We ran r2SCAN+rVV10 on rescaled rev-vdW-DF2 geometries on a single F_Si defect 0.5 Å beneath the Si-terminated t-MoSi2(112) surface (F moves off-site on relaxation) (remark: the same calculation in rev-vdW-DF2 missed its lab check on pure metals; metastable, as a structure with a displaced host atom lies lower) and found that its substitution energy (F taken from gaseous HF minus ½ H2, Si returned to solid Si) is -0.24 eV and its segregation energy (from the like site 4.4 Å deep, negative if this site is favored) is -3.71 eV.